First-principles data

DFT (r2SCAN) gives orthorhombic K3Au2 (Immm, no. 71) a nearest-neighbour spacing d(Au–Au) of 2.81 Å and a K–Au nearest-neighbor distance of 3.40 Å.